Simulation summary

| crystal | symmetry | theory | formation energy from the elements [eV atom⁻¹] |
|---|---|---|---|
| Ba1 O6 Ti1 U1 | P21/c | DFT (r2SCAN) | -3.41 |